Calculated properties

| crystal | symmetry | system | theory | remark | result |
|---|---|---|---|---|---|
| Hg1 Pb1 Te2 | R-3m | - | r2SCAN meta-GGA | - | average DOS within approximately ±0.2 eV of the Fermi level 0.314 states/eV per atom; average Fermi velocity 6.168 10⁵ m/s |
| B2 MgY | Pm-3m | relaxed from the CsCl structure type | RPBE | - | Poisson's ratio (Voigt–Reuss–Hill average) 0.263 |
| Pb3HfNb2O9 | Cmmm | -1% biaxial strain in the (001) plane | DFT (PBEsol) | - | volume 13 Å³/atom |
| Co1 Fe1 Ni2 | F-43m | - | SevenNet-l3i5 (machine-learned potential) | without LO-TO splitting | highest optical phonon frequency at Γ 213 1/cm |